Calculated properties

compound  symmetry  system  functional  remark  substitutional energy [eV]
PtPd2NiSi2  P-4m2  Ag substituting for Pt, 1 in 4  BLYP  doubtful: it includes the strain energy of another functional's geometry  1.69
Li5GaN2Te  P4/mmm, tetragonal  As dopant on a Te site, substitution level 1/4  PBE+D3  doubtful: it includes the strain energy of another functional's geometry  1.02
LiLaTi2O6  Pmm2  Nb substituting for Ti, 1 in 8  BLYP  doubtful: it includes the strain energy of another functional's geometry  1.69
NbMoSe4  P-6m2, hexagonal  S dopant on a Se site (next to 3 Nb), substitution level 1/16  MACE-MPA-0 (machine-learned potential)  doubtful: it includes the strain energy of another functional's geometry  -0.39